| formula | space group | case | functional | remark | result |
|---|---|---|---|---|---|
| In3Ga5P8 | Cm | substitutional Ge impurity at the Ga site (Ge_Ga) (site 2 of 5), 1 of 15 replaced | hybrid DFT (HSE06) | doubtful: the run may have ended in a false, metastable or unconverged electronic or spin state | calculated largest eigenvalue gap in the neighborhood of the Fermi level 0.624 eV |
| Sc2MoO6 | P42/mnm | (001) surface plane, 13.9 Å thick | DFT-PBEsol | - | E_vac − E_VBM 4.46 eV |
| Cs2CaSe2 | C2/c | neutral Ca vacancy, 30-atom cell | DFT (r2SCAN) | - | largest on-site spin moment 0.201 μB |
| MgBe2Te3 | Cc | (010) surface plane, 18.9 Å thick | DFT (r2SCAN) | - | E_vac − E_CBM 3.08 eV |
| AlB3As4 | R3m | (11-20) surface, 3.5 Å film | r²SCAN+SOC | doubtful: it includes the strain energy of another functional's geometry | surface energy per unit area 0.68 J/m^2 |
| NbSiSb | P4/nmm | - | SG4 | - | density of states N(E) averaged over approximately EF ± 0.4 eV 0.226 states/eV per atom |
| 1T-vanadium(IV) sulfide | - | substitutional Sb impurity at the S site (Sb_S), 1 of 18 replaced | r²SCAN+D3(BJ) | - | density of states N(E) averaged over approximately EF ± 0.4 eV 0.493 states/eV per atom; spin polarisation in the vicinity of the Fermi level 46.66 %; largest on-site spin moment 1.348 μB |
| YOs2Si2 | I4/mmm | neutral interstitial Os (Os_i), 25-atom simulation cell | optB86b-vdW | - | density of states N(E) averaged over approximately EF ± 0.4 eV 0.530 states/eV per atom |
| Sn2Ge3SeTe4 | Imm2 | (100) surface, 8.4 Å film | HSE12s | - | E_vac − E_VBM 4.74 eV |
| V4C2Si | Cmcm | neutral vacancy on the vanadium sublattice (v_V) (3-fold site), 42-atom simulation cell | DFT (r2SCAN) | - | average outward displacement of the defect's nearest neighbors 0.029 Å; largest atomic shift in the host crystal 0.231 Å |
| MnCoP6 | C2/m | neutral vacancy on the P sublattice (V_P) (site 2 of 4), 32-site supercell, all Δμ = 0 relative to the elemental phases | DFT (r2SCAN) | - | formation enthalpy 2.59 eV |
| La4SOSe4 | Amm2 | - | DFT-PBEsol | - | energy at which optical absorption first reaches 10 per micrometre 2.500 eV; R at 589 nm 29.83 %; optical constant n at 589 nm 3.374; k at 589 nm 0.317; optical constant n at 193 nm 1.853; k at 193 nm 2.043 |